## PtZn3 (I4/mmm), (100) surface, 5.6 Å film
HSE06 results
theoretical band gap E_g: 0.00 eV

## ordered Cs₀.₈K₀.₂H (R3̄m)
r2SCAN results
theoretical band gap E_g: 2.72 eV

## TaFeTe2 (P3m1), sheet, 3 layers
rVV10 results
theoretical band gap E_g: 0.00 eV

## Cs₂NaTiF₆(110) (Fm3̄m), 6.2 Å thick film
LDA results
theoretical band gap E_g: 0.00 eV

## SnGe5Se3Te2S (Cm)
HSE06 results
theoretical band gap E_g: 0.44 eV

## CoPtNi₂ (I4̄m2)
HSE06 results
theoretical band gap E_g: 0.00 eV

## HfTi₂C₂(112̄0) (R3̄m), 9.4 Å thick film
HSE06 results
theoretical band gap E_g: 0.00 eV

## Rb₄IrO₄(100) (I4/m), 8.2 Å thick film
LDA results
remark: not the ground state; doubtful: the gap is so narrow that the bands may be crossed or inverted
theoretical band gap E_g: 0.06 eV

## LaAl2Ge2, (11-20) film, about 8 Å thick, with Sr for the outermost La
PBEsol results
theoretical band gap E_g: 0.00 eV

## Tl₂Cu₂HfSe₄ (C2/m)
HSE06 results
theoretical band gap E_g: 1.06 eV

## MnTa2F12 (P-1)
LDA results
theoretical band gap E_g: 2.46 eV

## IrCo3Ni2 (P3m1), (11-20) surface, 7.7 Å film
r2SCAN results
theoretical band gap E_g: 0.00 eV

## HgP2 (P63/mmc), (11-20) surface, 8.2 Å film
HSE06 results
theoretical band gap E_g: 0.00 eV

## hexagonal URe₂
PBEsol results
theoretical band gap E_g: 0.00 eV

## BAl₃Sb₂As₂ (Cmm2)
PBEsol+D3(BJ) results
theoretical band gap E_g: 0.00 eV

## Ta4C2SbAs (P-6m2), (11-20) surface, 5.0 Å film
HSE06 results
theoretical band gap E_g: 0.00 eV